Calculated properties

At the r2SCAN+rVV10 level, initially clean Ge(100)-p(2×2) with buckled dimers after adsorption of 3.1 H atoms per nm² (cell area 1.28 nm²) (remark: from a provisional projection) shows an initial-state average ICOHP of the back bonds to Ge left unbroken, for surface Ge that gains 1 added H neighbours of -4.86 eV and a mean ICOHP of the intact Ge–Ge back bonds after modification, for surface Ge bonded to 1 added H of -5.03 eV.